First-principles data

| compound | case | functional | remark | result |
|---|---|---|---|---|
| Al(N(CH3)2)2Cl(ads) on NiAl(100) (Al termination) | - | detailed balance with unit sticking on optB88-vdW//rev-vdW-DF2 | the same calculation in rev-vdW-DF2 missed its lab check on binding energies | log10 of the thermal desorption rate constant k_des in s⁻¹ at 200 °C -18.3; log10 of the thermal desorption rate constant k_des in s⁻¹ at 300 °C -11.7; log10 of the thermal desorption rate constant k_des in s⁻¹ at 400 °C -7.0 |
| Al(C2H5)2(acac) adsorbed on Al-terminated Ni2Al3(10-11) | acac: acetylacetonate | detailed balance with unit sticking on rev-vdW-DF2 | this method missed its lab check on binding energies | log10 of the thermal desorption rate constant k_des in s⁻¹ at 200 °C -9.1; log10 of the thermal desorption rate constant k_des in s⁻¹ at 300 °C -3.9; log10 of the thermal desorption rate constant k_des in s⁻¹ at 400 °C -0.4 |
| MeCpH adsorbed on Hf/N-terminated HfN(100) | MeCpH: 1-methylcyclopentadiene | detailed balance with unit sticking on rev-vdW-DF2 | this method missed its lab check on binding energies | log10 of the thermal desorption rate constant k_des in s⁻¹ at 200 °C 0.7; log10 of the thermal desorption rate constant k_des in s⁻¹ at 300 °C 3.8; log10 of the thermal desorption rate constant k_des in s⁻¹ at 400 °C 5.9 |
| CH3C(CH2)NH2 on η2-CuAl(001) with mixed Al/Cu termination (cell axes ordered b < c < a) | - | detailed balance with unit sticking on RPBE//rev-vdW-DF2 | the same calculation in rev-vdW-DF2 missed its lab check on binding energies | log10 of the thermal desorption rate constant k_des in s⁻¹ at 200 °C 8.6; log10 of the thermal desorption rate constant k_des in s⁻¹ at 300 °C 10.4; log10 of the thermal desorption rate constant k_des in s⁻¹ at 400 °C 11.6 |
| cyclo[C(CH2)CHCHCHCH] species on Si-terminated ZrSi2(021) (indexed in the c < a < b cell) | - | detailed balance with unit sticking on r2SCAN+rVV10//rev-vdW-DF2 | the same calculation in rev-vdW-DF2 missed its lab check on binding energies | log10 of the thermal desorption rate constant k_des in s⁻¹ at 200 °C -9.4; log10 of the thermal desorption rate constant k_des in s⁻¹ at 300 °C -4.6; log10 of the thermal desorption rate constant k_des in s⁻¹ at 400 °C -1.3 |
| adsorbed acacH on Rh(100) | Hacac: acetylacetone (enol) | detailed balance with unit sticking on rev-vdW-DF2 | this method missed its lab check on binding energies | log10 of the thermal desorption rate constant k_des in s⁻¹ at 200 °C -3.0; log10 of the thermal desorption rate constant k_des in s⁻¹ at 300 °C 0.9; log10 of the thermal desorption rate constant k_des in s⁻¹ at 400 °C 3.7 |
| Al(Me-amd)Cl2 adsorbed on Al-terminated θ-CuAl2(001) | Me-amd: N,N'-dimethylacetamidinate | detailed balance with unit sticking on optB88-vdW//rev-vdW-DF2 | the same calculation in rev-vdW-DF2 missed its lab check on binding energies | log10 of the thermal desorption rate constant k_des in s⁻¹ at 200 °C 0.2 |
| TiCl4 on the Si/Ti-terminated (0001) surface of Ti5Si3 | - | detailed balance with unit sticking on r2SCAN+rVV10//rev-vdW-DF2 | the same calculation in rev-vdW-DF2 missed its lab check on binding energies; run without spin, with rev-vdW-DF2's change with spin added; the program warned about an electronic state | log10 of the thermal desorption rate constant k_des in s⁻¹ at 200 °C -13.4; log10 of the thermal desorption rate constant k_des in s⁻¹ at 300 °C -8.1; log10 of the thermal desorption rate constant k_des in s⁻¹ at 400 °C -4.5 |
| SiF4* on Ir(100) | - | detailed balance with unit sticking on optB88-vdW//rev-vdW-DF2 | the same calculation in rev-vdW-DF2 missed its lab check on binding energies | log10 of the thermal desorption rate constant k_des in s⁻¹ at 200 °C 12.3; log10 of the thermal desorption rate constant k_des in s⁻¹ at 300 °C 12.6; log10 of the thermal desorption rate constant k_des in s⁻¹ at 400 °C 12.8 |
| AlH2(MeCp) adsorbed on Al-terminated D023-ZrAl3(110) | - | detailed balance with unit sticking on RPBE//rev-vdW-DF2 | the same calculation in rev-vdW-DF2 missed its lab check on binding energies | log10 of the thermal desorption rate constant k_des in s⁻¹ at 200 °C 2.9; log10 of the thermal desorption rate constant k_des in s⁻¹ at 300 °C 5.6; log10 of the thermal desorption rate constant k_des in s⁻¹ at 400 °C 7.5 |
| AlClF2 adsorbed on Al/Ru-terminated RuAl(110) | - | detailed balance with unit sticking on RPBE//rev-vdW-DF2 | the same calculation in rev-vdW-DF2 missed its lab check on binding energies; some starts fell apart, so it may be short-lived | log10 of the thermal desorption rate constant k_des in s⁻¹ at 200 °C 5.2; log10 of the thermal desorption rate constant k_des in s⁻¹ at 300 °C 7.2; log10 of the thermal desorption rate constant k_des in s⁻¹ at 400 °C 8.5 |
| cyclo[CH(SiI3)CHCHCHCH] adsorbed on Si-terminated Mo5Si3(110) | - | detailed balance with unit sticking on rev-vdW-DF2 | this method missed its lab check on binding energies; some starts fell apart, so it may be short-lived | log10 of the thermal desorption rate constant k_des in s⁻¹ at 200 °C 0.8; log10 of the thermal desorption rate constant k_des in s⁻¹ at 300 °C 4.2; log10 of the thermal desorption rate constant k_des in s⁻¹ at 400 °C 6.5 |
| cyclo-CH2CH2CH2CH2CH2 adsorbed on the Co/Si-terminated CoSi2(110) surface | - | detailed balance with unit sticking on rev-vdW-DF2 | this method missed its lab check on binding energies | log10 of the thermal desorption rate constant k_des in s⁻¹ at 200 °C 10.7; log10 of the thermal desorption rate constant k_des in s⁻¹ at 300 °C 11.5; log10 of the thermal desorption rate constant k_des in s⁻¹ at 400 °C 12.1 |
| CH3CHO adsorbed on Ni(111) | - | detailed balance with unit sticking on rev-vdW-DF2 | this method missed its lab check on binding energies | log10 of the thermal desorption rate constant k_des in s⁻¹ at 200 °C 9.1; log10 of the thermal desorption rate constant k_des in s⁻¹ at 300 °C 10.5; log10 of the thermal desorption rate constant k_des in s⁻¹ at 400 °C 11.5 |
| Ru(CH2CHCHCH2)(PhEt) adsorbed on Ru(0001) | PhEt: ethylbenzene | detailed balance with unit sticking on optB88-vdW//rev-vdW-DF2 | the same calculation in rev-vdW-DF2 missed its lab check on binding energies; a bond is so stretched that an adsorbate may be little more than its pieces | log10 of the thermal desorption rate constant k_des in s⁻¹ at 200 °C -19.0; log10 of the thermal desorption rate constant k_des in s⁻¹ at 300 °C -12.6; log10 of the thermal desorption rate constant k_des in s⁻¹ at 400 °C -8.1 |
| CH3Br adsorbed on Mo/Si-terminated tetragonal MoSi2(110) | - | detailed balance with unit sticking on optB88-vdW//rev-vdW-DF2 | the same calculation in rev-vdW-DF2 missed its lab check on binding energies | log10 of the thermal desorption rate constant k_des in s⁻¹ at 200 °C 6.7; log10 of the thermal desorption rate constant k_des in s⁻¹ at 300 °C 8.1; log10 of the thermal desorption rate constant k_des in s⁻¹ at 400 °C 9.1 |